Simulation summary

compound	symmetry	theory	magnetic moment per atom [μ_B/atom]
rhombohedral CsRbAu2	#166	GGA-PBE	0.0
triclinic GaV3O6	#1	r2SCAN+U+rVV10	0.0
orthorhombic lithium perchlorate	#31	r2SCAN+rVV10	0.0
RaSiI6	C2/c	r2SCAN+rVV10	0.0
monoclinic Ba2Lu2O4Te	#14	GGA-PBE	0.0
hexagonal LaHSe	#194	r2SCAN meta-GGA	0.0
rhombohedral potassium hexafluoroniobate	#160	GGA-PBE	0.0
InGaS2	P63mc	r2SCAN+rVV10	0.0
W3FeB3	Cmcm	r2SCAN meta-GGA	0.2
cubic Sn3IrI3	#214	r2SCAN meta-GGA	0.0
tetragonal BaCo2N2	#140	GGA-PBE	0.0
monoclinic BaSr3S2F4	#6	HSE06 hybrid DFT	0.0